Calculated properties

| Formula | Symmetry | Functional | Bulk modulus [GPa] |
|---|---|---|---|
| NaAg<sub>4</sub>Ga<sub>2</sub> | I4/mmm | DFT-r2SCAN | 72 |
| Hf2ReAg | P4/mmm | r2SCAN+rVV10 | 160 |
| AgZn<sub>2</sub>InS<sub>4</sub> | I-42m | r2SCAN+rVV10 | 72 |
| NaCa4B3N6 | Im-3m | DFT-r2SCAN | 90 |
| PuRuB<sub>4</sub> | Cmmm | DFT-r2SCAN | 231 |
| UTi<sub>3</sub>Tc<sub>4</sub> | Pmmm | DFT-r2SCAN | 204 |
| Ba<sub>3</sub>Au<sub>8</sub> | C2/m | DFT-r2SCAN | 54 |
| Rh2Zn3 | P4/m | DFT-r2SCAN | 168 |